Simulation summary

crystal  space group  case  functional  remark  result
SiBr3N(CH3)2 adsorbed on silicon-terminated ZrSi2(021) (lattice axes c < a < b)  -  -  RPBE//rev-vdW-DF2  the same calculation in rev-vdW-DF2 missed its lab check  adsorption energy (negative values indicate binding) 0.38 eV; E_f vs. CH4(g), NH3(g), SiH4(g), HBr(g) and H2(g) 0.31 eV
zinc(II) oxide  -  (In(Zn) + Cu(Zn)) complex, charge +1, spin 1/2, about C1 symmetry, nucleus: O with 2 Zn at 1.99 Å, 1 In at 2.03 Å and 1 Cu at 2.14 Å, 2.14 Å from the atom with the most spin  PBEsol on HSE06 geometries  -  oxygen-17 quadrupole coupling constant (QCC) -2.04 MHz; spin-up minus spin-down electron count in the atom's Voronoi cell 0.011 electrons
RuAl  Pm-3m  randomly placed Ga atoms on Al sites, 6.1 per 100 lattice sites, or 12% of the Al sites  DFT (PBEsol)  -  typical Ga–Ga NN distance 3.80 angstrom; typical separation of Ga from its nearest Al neighbour 2.98 angstrom; typical separation of Ga from its nearest Ru neighbour 2.57 angstrom; typical Al–Al NN distance 2.96 angstrom; typical separation of Al from its nearest Ru neighbour 2.57 angstrom; typical Ru–Ru NN distance 2.97 angstrom
zircon (ZrSiO4)  -  (V(Si) + P(Si)) complex, charge 0, spin 1/2, about Cs symmetry, nucleus: Zr with 8 O at 2.11 to 2.26 Å, 2.15 Å from the atom with the most spin  HSE06 hybrid DFT  the isotropic part is numerically unsure by about 3 MHz; the isotropic part lacks core polarization  ⁹¹Zr isotropic hyperfine coupling constant 4.99 MHz
2H-molybdenum(IV) sulfide  No. 194  (Ta(Mo) + F(S)) complex, 2H polytype, at the measured lattice, charge 0, atom: Ta with 1 F at 2.19 Å and 5 S at 2.41 to 2.43 Å, part of the defect  PBEsol ΔSCF on r²SCAN geometries  such values missed their lab check, which had only other elements; the frozen core may make Ta's shifts 10 to 20% too large  Ta 4f binding energy minus that of tantalum substituting for molybdenum in charge state -1 0.80 eV
bare, unpassivated (10-10) AlN  -  C atom (in C4H10AlO; bonded to 3 H and C; one of 2 alike) of reacted AlMe2(OiPr) (split into C4H10AlO (on Al and N) and CH3 (on Al)), adsorbate coverage of 0.59 per nm²  HSE06 ΔSCF on r²SCAN+rVV10 geometries  not checked against measurements; other products may be lower  chemical shift of the C 1s binding energy against C with 3 H and one C as neighbours in the free AlMe2(OiPr) molecule -0.54 eV
amorphous In-Ga-Zn oxide (In:Ga:Zn = 2:3:1)  -  O atom (bonded to 3 In at 2.01 to 2.16 Å), defect-free, quenched sample 8  LAK on r²SCAN geometries  such values missed their lab check; a learned potential made the glass  electric quadrupole coupling constant C_Q of the O-17 nucleus 4.05 MHz
ruthenium metal  No. 194  ordered alloy with Ga substituting for 1 of 16 Ru atoms, Ru15Ga (P-6m2), uncharged cell, stretched in the [0001] direction with all other strains free to relax  r2SCAN meta-GGA  run without spin, though a magnetic state lies lower at the highest stress  volume change at 15% tensile strain 8.4 %; volume change at 17.5% tensile strain 9.8 %